At the DFT-PBEsol level, Lu3S2 (#166) shows a C33 of 142.6 GPa, a C44 of 62.90 GPa, a Hill-averaged Poisson ratio of 0.252, an aggregate compressional wave velocity VP of 4.077 km/s, a polycrystalline transverse sound velocity of 2.348 km/s and a θD from the mean sound velocity of 280.5 K. At the DFT-PBEsol level, HfMo3C2N2 (#164) shows a C33 of 762.0 GPa, a C44 of 231.4 GPa, a Hill-averaged Poisson ratio of 0.221, an aggregate compressional wave velocity VP of 7.886 km/s, a polycrystalline transverse sound velocity of 4.722 km/s and a θD from the mean sound velocity of 709.9 K. At the DFT-PBEsol level, Hf5Pt3 (P-4m2) shows a C33 of 364.6 GPa, a C44 of 55.49 GPa, a Hill-averaged Poisson ratio of 0.319, an aggregate compressional wave velocity VP of 3.997 km/s, a polycrystalline transverse sound velocity of 2.063 km/s and a θD from the mean sound velocity of 261.4 K. According to DFT-PBEsol, LaScSi (#139) has a C33 of 129.0 GPa, a C44 of 11.36 GPa, a Hill-averaged Poisson ratio of 0.329, an aggregate compressional wave velocity VP of 4.486 km/s, a polycrystalline transverse sound velocity of 2.266 km/s and a θD from the mean sound velocity of 261.0 K. According to DFT-PBEsol, RbBiSTe (R3m) has a C33 of 53.00 GPa, a C44 of 20.45 GPa, a Hill-averaged Poisson ratio of 0.269, an aggregate compressional wave velocity VP of 3.141 km/s, a polycrystalline transverse sound velocity of 1.766 km/s and a θD from the mean sound velocity of 183.2 K. At the rVV10 level, Nb3WS8 (#160) shows a C33 of 55.63 GPa, a C44 of 10.48 GPa and a Hill-averaged Poisson ratio of 0.268. According to DFT-PBEsol, KTaF6 (#148) has a C33 of 16.91 GPa, a C44 of 12.38 GPa, a Hill-averaged Poisson ratio of 0.336, an aggregate compressional wave velocity VP of 2.723 km/s, a polycrystalline transverse sound velocity of 1.354 km/s and a θD from the mean sound velocity of 157.7 K. According to DFT-r2SCAN, MgCd3Te4 (I-42m) has a C33 of 50.97 GPa, a C44 of 19.59 GPa, a Hill-averaged Poisson ratio of 0.344, an aggregate compressional wave velocity VP of 3.356 km/s, a polycrystalline transverse sound velocity of 1.638 km/s and a θD from the mean sound velocity of 167.7 K. According to DFT-PBEsol, MgTi4AlC2 (P-6m2) has a C33 of 225.4 GPa, a C44 of 10.73 GPa and a Hill-averaged Poisson ratio of 0.336. At the DFT-PBEsol level, NaRuF6 (#148) (remark: doubtful: it relaxed to a cell whose proportions differ from the given one's by over 8%) shows a C33 of 15.04 GPa, a C44 of 9.32 GPa, a highest spin magnetic moment among all atomic sites of 1.722 μ_B, a Hill-averaged Poisson ratio of 0.044, an aggregate compressional wave velocity VP of 2.019 km/s and a polycrystalline transverse sound velocity of 1.394 km/s. According to DFT-PBEsol, Rb2Na2SeTe (#99) has a C33 of 29.80 GPa, a C44 of 9.09 GPa, a Hill-averaged Poisson ratio of 0.275, an aggregate compressional wave velocity VP of 3.045 km/s, a polycrystalline transverse sound velocity of 1.696 km/s and a θD from the mean sound velocity of 174.7 K. At the DFT-PBEsol level, YRuSi (P4/nmm) shows a C33 of 152.7 GPa, a C44 of 47.61 GPa, a Hill-averaged Poisson ratio of 0.266, an aggregate compressional wave velocity VP of 5.527 km/s, a polycrystalline transverse sound velocity of 3.119 km/s and a θD from the mean sound velocity of 388.9 K. At the DFT-PBEsol level, AlIn3O6 (#146) shows a C33 of 240.2 GPa, a C44 of 71.46 GPa, a Hill-averaged Poisson ratio of 0.311, an aggregate compressional wave velocity VP of 6.457 km/s, a polycrystalline transverse sound velocity of 3.380 km/s and a θD from the mean sound velocity of 498.0 K. At the DFT-PBEsol level, Mo3Cu2Al (#123) shows a C33 of 272.2 GPa, a C44 of 120.6 GPa, a direction-averaged ωp of 5.081 eV, an ab-plane unscreened plasma frequency of 5.921 eV, an unscreened plasma frequency along c of 2.708 eV and a ⟨ρλ⟩ (orientational average) of 10.24 10⁻¹⁶ Ω m². According to DFT-PBEsol, Y2Ni3P4 (#115) has a C33 of 247.8 GPa, a C44 of 109.8 GPa, a Hill-averaged Poisson ratio of 0.243, an aggregate compressional wave velocity VP of 6.738 km/s, a polycrystalline transverse sound velocity of 3.925 km/s and a θD from the mean sound velocity of 528.4 K. According to DFT-PBEsol, Sr2InO4 (#139) has a C33 of 203.2 GPa, a C44 of 32.96 GPa, a Hill-averaged Poisson ratio of 0.309, an aggregate compressional wave velocity VP of 5.321 km/s, a polycrystalline transverse sound velocity of 2.796 km/s and a θD from the mean sound velocity of 375.9 K. At the DFT-r2SCAN level, Sn3Ge2CPb2 (#160) shows a C33 of 93.65 GPa, a C44 of 19.76 GPa, a largest normal-mode wavenumber at the simulation cell's Brillouin-zone center of 599.1 cm⁻¹, a Hill-averaged Poisson ratio of 0.277, an aggregate compressional wave velocity VP of 3.383 km/s and a polycrystalline transverse sound velocity of 1.878 km/s. According to DFT-PBEsol, LaIrAl6 (#123) has a C33 of 158.2 GPa, a C44 of 54.79 GPa, a Hill-averaged Poisson ratio of 0.268, an aggregate compressional wave velocity VP of 5.586 km/s, a polycrystalline transverse sound velocity of 3.145 km/s and a θD from the mean sound velocity of 389.5 K. According to DFT-PBEsol, MgTi2C (#194) has a C33 of 185.4 GPa, a C44 of 6.84 GPa and a Hill-averaged Poisson ratio of 0.350. According to DFT-PBEsol, Ba2Cd2As2O (#139) has a C33 of 75.18 GPa, a C44 of 14.78 GPa, a Hill-averaged Poisson ratio of 0.286, an aggregate compressional wave velocity VP of 3.515 km/s, a polycrystalline transverse sound velocity of 1.923 km/s and a θD from the mean sound velocity of 218.4 K. At the DFT-r2SCAN level, GaNbO4 (#82) shows a C33 of 46.60 GPa, a C44 of 13.04 GPa, a Hill-averaged Poisson ratio of 0.248, an aggregate compressional wave velocity VP of 4.068 km/s, a polycrystalline transverse sound velocity of 2.356 km/s and a θD from the mean sound velocity of 266.5 K. According to DFT-PBEsol, ScPdIn5 (P4/mmm) has a C33 of 120.3 GPa, a C44 of 23.29 GPa, a Hill-averaged Poisson ratio of 0.333, an aggregate compressional wave velocity VP of 3.772 km/s, a polycrystalline transverse sound velocity of 1.887 km/s and a θD from the mean sound velocity of 225.6 K. According to DFT-r2SCAN, Gd3InO (#115) has a C33 of 141.1 GPa, a C44 of 43.14 GPa, a largest normal-mode wavenumber at the simulation cell's Brillouin-zone center of 369.3 cm⁻¹, a highest spin magnetic moment among all atomic sites of 7.116 μ_B, a Hill-averaged Poisson ratio of 0.267 and an aggregate compressional wave velocity VP of 4.001 km/s. According to DFT-PBEsol, In3Al2NSb4 (#160) has a C33 of 100.2 GPa, a C44 of 18.01 GPa, a Hill-averaged Poisson ratio of 0.356, an aggregate compressional wave velocity VP of 3.694 km/s, a polycrystalline transverse sound velocity of 1.745 km/s and a θD from the mean sound velocity of 192.1 K. At the DFT-HSE06 level, CoNi2Zn3 (#123) shows a C33 of 223.4 GPa, a C44 of 112.6 GPa and a Hill-averaged Poisson ratio of 0.303. At the DFT-HSE06 level, CaIr2SiGe (#107) shows a C33 of 212.6 GPa, a C44 of 79.54 GPa, a Hill-averaged Poisson ratio of 0.233, an aggregate compressional wave velocity VP of 5.115 km/s, a polycrystalline transverse sound velocity of 3.019 km/s and a θD from the mean sound velocity of 385.9 K. According to DFT (LDA), Sr2CuO2I (R-3m) has a C33 of 90.47 GPa, a C44 of 17.60 GPa, a Hill-averaged Poisson ratio of 0.338, an aggregate compressional wave velocity VP of 4.135 km/s, a polycrystalline transverse sound velocity of 2.044 km/s and a θD from the mean sound velocity of 242.6 K. At the HISS level, LiCaYF6 (P3) shows a C33 of 174.6 GPa, a C44 of 59.42 GPa, a Hill-averaged Poisson ratio of 0.282, an aggregate compressional wave velocity VP of 5.935 km/s, a polycrystalline transverse sound velocity of 3.272 km/s and a θD from the mean sound velocity of 481.9 K. At the DFT-PBEsol level, W3Mo3Al2C4 (#164) shows a C33 of 390.4 GPa, a C44 of 114.0 GPa, a Hill-averaged Poisson ratio of 0.301, an aggregate compressional wave velocity VP of 6.070 km/s, a polycrystalline transverse sound velocity of 3.238 km/s and a θD from the mean sound velocity of 466.9 K. At the DFT-PBEsol level, LaScPt2Zn (#119) shows a C33 of 178.3 GPa, a C44 of 11.76 GPa, a Hill-averaged Poisson ratio of 0.416, an aggregate compressional wave velocity VP of 3.643 km/s, a polycrystalline transverse sound velocity of 1.381 km/s and a θD from the mean sound velocity of 171.2 K. At the DFT-PBEsol level, SbRuO3 (#161) shows a C33 of 179.3 GPa, a C44 of 101.6 GPa, a largest normal-mode wavenumber at the simulation cell's Brillouin-zone center of 581.7 cm⁻¹, a Hill-averaged Poisson ratio of 0.324, an aggregate compressional wave velocity VP of 5.610 km/s and a polycrystalline transverse sound velocity of 2.860 km/s. At the DFT-PBEsol level, YHf2Al6 (#191) shows a C33 of 160.4 GPa, a C44 of 87.62 GPa, a Hill-averaged Poisson ratio of 0.216, an aggregate compressional wave velocity VP of 5.714 km/s, a polycrystalline transverse sound velocity of 3.437 km/s and a θD from the mean sound velocity of 430.5 K.